{"compound": "MgSc2SnO6", "system": "(10-10) thin film, thickness t ≈ 9 Å (ordered-cell indices)", "method": "HISS", "calculated E_g [eV]": 3.18}
{"compound": "PrRuSi2", "space_group": "P2_1/m", "system": "(0 1 0) surface, thickness t = 4.1 Å", "method": "PBEsol+SOC", "work function φ [eV]": 3.60}
{"compound": "τ-MnAl", "space_group": "P4/mmm", "method": "PBEsol", "density of states within about 0.4 eV of the Fermi energy [states/eV per atom]": 0.591, "spin polarization around the Fermi energy [%]": -41.51, "maximum local spin moment [Bohr magnetons]": 2.277, "measured": "MnAl (τ, P4/mmm): ordered moment = 1.94 μB (for Mn)"}
{"compound": "Rh3Ga", "space_group": "Pmmn", "system": "(1 0 0) surface, thickness t = 4.4 Å", "method": "r2SCAN+SOC", "remark": "doubtful", "density of states within about 0.2 eV of the Fermi energy [states/eV per atom]": 0.961}